Computed values

Task: estimate the ωB97M-V/SMD//B3LYP-D4 with no outer waters result for [Ru(NO₃)(OH)₃(H₂O)₂] (solvent: water) (octahedral, triplet, ligand bound by 1 O; ligand, in any protonation state: nitrate).
Answer: Wiberg bond order between ruthenium and the coordinating oxygen of the ligand 0.30, minimum Ru–OH Wiberg bond order 0.74, largest Ru–O(hydroxo) Wiberg bond index 0.81, lowest Ru–OH2 Wiberg bond index 0.25 and largest Ru–O(water) Wiberg bond index 0.27